Simulation summary

rev-vdW-DF2 predicts that cinnabar-type HgO (P3121) has a formation energy of -0.39 eV/atom. In the lab, it shows a formation enthalpy of -21.4 kcal/mol (hexagonal, 298 K).

r2SCAN+D4 predicts that HfTi2Se2S4 (Cm) has a calculated density of 4.77 g cm⁻³ and an E_hull (compound itself excluded from the hull) of 19 meV/atom.